First-principles data

We ran DFT (r2SCAN) on MnFe5Ir2 [P4/mmm] and found that its volume is 12.8 Å³/atom.